At the transition-state theory on r2SCAN on r2SCAN+rVV10 geometries level, one He atom in silicon-rich hydrogenated amorphous silicon nitride (SiN:H) with 13% H (modelled as Si52N56H16) (remark: not checked against measurements; the glass is a bond-switching model; uncertain by an order of magnitude or more; a real film may be far more permeable) shows a log10 of the permeability coefficient in mol/(m·s·Pa) at infinite dilution and 25 °C, median over 5 simulation cells of -36.8, a log10 of the permeability coefficient in mol/(m·s·Pa) at infinite dilution and 200 °C, median over 5 simulation cells of -28.2 and a log10 of the permeability coefficient in mol/(m·s·Pa) at infinite dilution and 400 °C, median over 5 simulation cells of -23.8. At the transition-state theory on r2SCAN+rVV10 level, one H2O molecule in amorphous Nb2O5 (at one cell's bottleneck, centred 1.93 Å from the nearest atom of the undisturbed glass, closest contact H to O 1.69 Å) (remark: not checked against measurements; a learned potential made the glass; may hold only below about 10^-8 Pa; for the intact gas, which may also react with the glass; uncertain by an order of magnitude or more; a real film may be far more permeable) shows a cell-specific log10 permeability (mol/(m s Pa), dilute gas, T = 25 °C) of -18.5. At the transition-state theory on r2SCAN+rVV10 level, one H2O molecule in non-crystalline As2Se3 (in the limiting constriction of one cell, whose centre lies 2.43 Å from the nearest atom of the undistorted network, shortest contact 2.66 Å for H···Se) (remark: not checked against measurements; a learned potential made the glass; a lower path may be missing; uncertain by an order of magnitude or more; a real film may be far more permeable) shows a cell-specific log10 permeability (mol/(m s Pa), dilute gas, T = 200 °C) of -16.2 and a cell-specific log10 permeability (mol/(m s Pa), dilute gas, T = 400 °C) of -15.8. According to transition-state theory on PBE0-D3(BJ) on r2SCAN+rVV10 geometries, one HF molecule in SiOₓ (amorphous, x = 1.5, cell formula Si44O66) (remark: not checked against measurements; the glass is a bond-switching model; may hold only below about 10^2 Pa; uncertain by an order of magnitude or more; a real film may be far more permeable; in some cells a lower path may be missing) has a log10 of the permeability coefficient in mol/(m·s·Pa) at infinite dilution and 25 °C, median over 5 simulation cells of -19.6. At the transition-state theory on r2SCAN+rVV10 level, one triplet O2 molecule in amorphous ZrSiO4 (at one cell's bottleneck, in a ring of 5 Zr, 4 Si and 9 O atoms, centred 2.01 Å from the nearest atom of the undisturbed glass, closest contact O to O 2.44 Å) (remark: not checked against measurements; a learned potential made the glass; bonds of the glass change; the search can miss sites where the gas takes an electron or reacts; uncertain by an order of magnitude or more; a real film may be far more permeable) shows a cell-specific log10 permeability (mol/(m s Pa), dilute gas, T = 25 °C) of -32.9, a cell-specific log10 permeability (mol/(m s Pa), dilute gas, T = 200 °C) of -26.3, a cell-specific log10 permeability (mol/(m s Pa), dilute gas, T = 400 °C) of -23.0 and a cell-specific log10 permeability (mol/(m s Pa), dilute gas, T = 900 °C) of -19.4. At the transition-state theory on r2SCAN+rVV10 level, one NO molecule in Si28B24N54C8H10 model of amorphous SiBCN with 8 at.% hydrogen (at one cell's bottleneck, in a ring of 8 Si, 3 B and 11 N atoms, centred 1.95 Å from the nearest atom of the undisturbed glass, closest contact O to H 2.00 Å) (remark: not checked against measurements; the glass is a bond-switching model; the search can miss sites where the gas takes an electron or reacts; for the intact gas, which may also react with the glass; uncertain by an order of magnitude or more; a real film may be far more permeable) shows a cell-specific log10 permeability (mol/(m s Pa), dilute gas, T = 200 °C) of -23.4 and a cell-specific log10 permeability (mol/(m s Pa), dilute gas, T = 400 °C) of -21.1. According to transition-state theory on r2SCAN+rVV10, one H2O molecule in non-crystalline TiSi2O6 (at one cell's bottleneck, in a ring of 3 Ti, 6 Si and 9 O atoms, centred 2.05 Å from the nearest atom of the undisturbed glass, closest contact H to O 1.85 Å) (remark: not checked against measurements; a learned potential made the glass; bonds of the glass change; a lower path may be missing; uncertain by an order of magnitude or more; a real film may be far more permeable) has a cell-specific log10 permeability (mol/(m s Pa), dilute gas, T = 200 °C) of -18.3, a cell-specific log10 permeability (mol/(m s Pa), dilute gas, T = 400 °C) of -17.4 and a cell-specific log10 permeability (mol/(m s Pa), dilute gas, T = 900 °C) of -16.2. At the transition-state theory on r2SCAN+rVV10 level, one triplet O2 molecule in non-crystalline SnO2 (at one cell's bottleneck, in a ring of 5 Sn and 5 O atoms, centred 1.43 Å from the nearest atom of the undisturbed glass, closest contact O to O 2.15 Å) (remark: not checked against measurements; a learned potential made the glass; the search can miss sites where the gas takes an electron or reacts; uncertain by an order of magnitude or more; a real film may be far more permeable) shows a cell-specific log10 permeability (mol/(m s Pa), dilute gas, T = 25 °C) of -64.4, a cell-specific log10 permeability (mol/(m s Pa), dilute gas, T = 200 °C) of -46.4 and a cell-specific log10 permeability (mol/(m s Pa), dilute gas, T = 400 °C) of -37.3. According to transition-state theory on r2SCAN+rVV10, one H2O molecule in non-crystalline GeO2 (in the limiting constriction of one cell, whose centre lies 2.43 Å from the nearest atom of the undistorted network, shortest contact 1.84 Å for H···O) (remark: not checked against measurements; a learned potential made the glass; may hold only below about 10^-1 Pa; the gas only turns or shifts at the saddle; a lower path may be missing; uncertain by an order of magnitude or more; a real film may be far more permeable) has a cell-specific log10 permeability (mol/(m s Pa), dilute gas, T = 25 °C) of -15.6. According to transition-state theory on r2SCAN+rVV10, one Ne atom in non-crystalline MgSiO3 (at one cell's bottleneck, in a ring of 3 Mg, 3 Si and 6 O atoms, centred 1.63 Å from the nearest atom of the undisturbed glass, closest contact Ne to O 2.33 Å) (remark: not checked against measurements; a learned potential made the glass; bonds of the glass change; uncertain by an order of magnitude or more; a real film may be far more permeable) has a cell-specific log10 permeability (mol/(m s Pa), dilute gas, T = 25 °C) of -41.6, a cell-specific log10 permeability (mol/(m s Pa), dilute gas, T = 200 °C) of -31.3, a cell-specific log10 permeability (mol/(m s Pa), dilute gas, T = 400 °C) of -26.1 and a cell-specific log10 permeability (mol/(m s Pa), dilute gas, T = 900 °C) of -20.8. According to transition-state theory on r2SCAN+rVV10, one H2 molecule in non-crystalline In2O3 (remark: not checked against measurements; a learned potential made the glass; for the intact gas, which may also react with the glass; uncertain by an order of magnitude or more; a real film may be far more permeable; in some cells a lower path may be missing, or the barrier is only a lower bound for its path) has a log10 of the permeability coefficient in mol/(m·s·Pa) at infinite dilution and 25 °C, median over 5 simulation cells of -50.0, a log10 of the permeability coefficient in mol/(m·s·Pa) at infinite dilution and 200 °C, median over 5 simulation cells of -36.6 and a log10 of the permeability coefficient in mol/(m·s·Pa) at infinite dilution and 400 °C, median over 5 simulation cells of -29.8. According to transition-state theory on r2SCAN+rVV10, one NO molecule in amorphous carbon-doped silicon oxide (SiCOH) with a methyl/Si molar ratio of unity (represented by Si22C22O33H66) (in the limiting constriction of one cell, whose centre lies 1.68 Å from the nearest atom of the undistorted network, shortest contact 2.50 Å for O···H) (remark: not checked against measurements; the glass is a bond-switching model; the search can miss sites where the gas takes an electron or reacts; what the saddle joins is unconfirmed; one of the path's saddles is unconfirmed, so the barrier may be too low; a lower path may be missing; the top is approximate, as no saddle converged; uncertain by an order of magnitude or more; a real film may be far more permeable) has a cell-specific log10 permeability (mol/(m s Pa), dilute gas, T = 25 °C) of -16.4, a cell-specific log10 permeability (mol/(m s Pa), dilute gas, T = 200 °C) of -15.9 and a cell-specific log10 permeability (mol/(m s Pa), dilute gas, T = 400 °C) of -15.5. At the transition-state theory on r2SCAN+rVV10 level, one Cl2 molecule in SiO2 (amorphous, Si:OH = 6:1, model formula Si36O75H6) (at one cell's bottleneck, in a ring of 10 Si and 10 O atoms, centred 1.65 Å from the nearest atom of the undisturbed glass, closest contact Cl to H 2.58 Å) (remark: not checked against measurements; the glass is a bond-switching model; uncertain by an order of magnitude or more; a real film may be far more permeable) shows a cell-specific log10 permeability (mol/(m s Pa), dilute gas, T = 200 °C) of -28.7 and a cell-specific log10 permeability (mol/(m s Pa), dilute gas, T = 400 °C) of -24.7. According to transition-state theory on r2SCAN+rVV10, one He atom in non-crystalline MgAl2O4 (at one cell's bottleneck, in a ring of 4 Al and 4 O atoms, centred 1.67 Å from the nearest atom of the undisturbed glass, closest contact He to Al 2.00 Å) (remark: not checked against measurements; a learned potential made the glass; bonds of the glass change; uncertain by an order of magnitude or more; a real film may be far more permeable) has a cell-specific log10 permeability (mol/(m s Pa), dilute gas, T = 25 °C) of -43.0, a cell-specific log10 permeability (mol/(m s Pa), dilute gas, T = 200 °C) of -32.1 and a cell-specific log10 permeability (mol/(m s Pa), dilute gas, T = 400 °C) of -26.6. According to transition-state theory on r2SCAN+rVV10, one N2 molecule in non-crystalline CaMgSi2O6 (at one cell's bottleneck, in a ring of 1 Ca, 1 Mg, 3 Si and 5 O atoms, centred 1.49 Å from the nearest atom of the undisturbed glass, closest contact N to O 2.34 Å) (remark: not checked against measurements; a learned potential made the glass; bonds of the glass change; a lower path may be missing; uncertain by an order of magnitude or more; a real film may be far more permeable) has a cell-specific log10 permeability (mol/(m s Pa), dilute gas, T = 25 °C) of -71.7, a cell-specific log10 permeability (mol/(m s Pa), dilute gas, T = 200 °C) of -51.0, a cell-specific log10 permeability (mol/(m s Pa), dilute gas, T = 400 °C) of -40.5 and a cell-specific log10 permeability (mol/(m s Pa), dilute gas, T = 900 °C) of -29.8. According to transition-state theory on r2SCAN+rVV10, one NH3 molecule in non-crystalline GeSe2 (in the limiting constriction of one cell, whose centre lies 2.56 Å from the nearest atom of the undistorted network, shortest contact 2.45 Å for H···Se) (remark: not checked against measurements; a learned potential made the glass; may hold only below about 10^2 Pa; a lower path may be missing; uncertain by an order of magnitude or more; a real film may be far more permeable) has a cell-specific log10 permeability (mol/(m s Pa), dilute gas, T = 25 °C) of -19.4. According to transition-state theory on r2SCAN+rVV10, one Ar atom in non-crystalline Na2Si2O5 (remark: not checked against measurements; a learned potential made the glass; uncertain by an order of magnitude or more; a real film may be far more permeable) has a log10 of the permeability coefficient in mol/(m·s·Pa) at infinite dilution and 25 °C, median over 5 simulation cells of -42.1, a log10 of the permeability coefficient in mol/(m·s·Pa) at infinite dilution and 200 °C, median over 5 simulation cells of -31.7 and a log10 of the permeability coefficient in mol/(m·s·Pa) at infinite dilution and 400 °C, median over 5 simulation cells of -26.4. At the transition-state theory on r2SCAN+rVV10 level, one Ar atom in non-crystalline Ga2O3 (remark: not checked against measurements; a learned potential made the glass; uncertain by an order of magnitude or more; a real film may be far more permeable; in some cells a lower path may be missing, or the top is approximate, as no saddle converged, or one of the path's saddles is unconfirmed, so the barrier may be too low, or what the saddle joins is unconfirmed) shows a log10 of the permeability coefficient in mol/(m·s·Pa) at infinite dilution and 25 °C, median over 5 simulation cells of -83.4, a log10 of the permeability coefficient in mol/(m·s·Pa) at infinite dilution and 200 °C, median over 5 simulation cells of -57.9 and a log10 of the permeability coefficient in mol/(m·s·Pa) at infinite dilution and 400 °C, median over 5 simulation cells of -44.9. According to transition-state theory on r2SCAN+rVV10, one H2O molecule in non-crystalline La2Si2O7 (at one cell's bottleneck, in a ring of 2 La, 4 Si and 6 O atoms, centred 1.7 Å from the nearest atom of the undisturbed glass, closest contact H to O 1.52 Å) (remark: not checked against measurements; a learned potential made the glass; for the intact gas, which may also react with the glass; a lower path may be missing; uncertain by an order of magnitude or more; a real film may be far more permeable) has a cell-specific log10 permeability (mol/(m s Pa), dilute gas, T = 200 °C) of -26.6, a cell-specific log10 permeability (mol/(m s Pa), dilute gas, T = 400 °C) of -23.5 and a cell-specific log10 permeability (mol/(m s Pa), dilute gas, T = 900 °C) of -20.2. At the transition-state theory on r2SCAN+rVV10 level, one triplet O2 molecule in non-crystalline Sc2O3 (at one supercell's bottleneck, with a closest O–O contact of 2.02 Å and its centre 1.96 Å from the nearest atom of the empty host) (remark: not checked against measurements; a learned potential made the glass; bonds of the glass change; the search can miss sites where the gas takes an electron or reacts; for the intact gas, which may also react with the glass; the gas is partly an ion, which semilocal DFT favours; some of the gas's spin passes to the glass; a lower path may be missing; uncertain by an order of magnitude or more; a real film may be far more permeable) shows a cell-specific log10 permeability (mol/(m s Pa), dilute gas, T = 25 °C) of -86.9, a cell-specific log10 permeability (mol/(m s Pa), dilute gas, T = 200 °C) of -60.8 and a cell-specific log10 permeability (mol/(m s Pa), dilute gas, T = 400 °C) of -47.6.